First-principles data

aqueous [In(C2H4NO2)(H2O)4]²⁺, octahedral, singlet, ligand bound by 1 O on N and 1 carbonyl O, protonated at amide N; ligand, in any protonation state: acetohydroxamate
functional: B3LYP-D4/C-PCM with no outer waters
highest harmonic wavenumber: 3797 cm-1

molybdenum [Im-3m], relaxed [100] tensile loading at a fixed hydrostatic pressure of −2 GPa, stress and strain measured from equilibrium at that pressure
functional: r2SCAN
remark: not checked against measurements
ideal tensile strength (first peak of the true stress): 31.0 GPa
engineering tensile strain at the peak stress: 12.5 %

rhombohedral lanthanum aluminum oxide, H_i defect, in the lowest-lying minimum on its diffusion path
functional: r2SCAN
remark: rough, as the host's stress is far from linear; a rival form or path lies close; not checked against measurements
relaxation volume (charge +1, Fermi level at the valence band top): 4.1 Å³
relaxation volume (charge +1, Fermi level at the conduction band bottom): 3.2 Å³

nickel disilicide [Fm-3m], free-standing (111) slab, 4.04 nm thick,, slab of 39 atomic planes cleaved to leave Si 0.78 Å above the underlying Ni plane on each face, conduction along [1-21] at 300 K
functional: PBEsol on rescaled r2SCAN geometries
remark: not checked against measurements
ballistic conductance per width: 26.9 G₀/nm
ballistic conductance per cross-sectional area: 0.514 ×10¹⁵ S/m²
ratio to the bulk's ballistic conductance per area: 0.845
ratio to the bulk's conductivity (at the same constant relaxation time): 0.695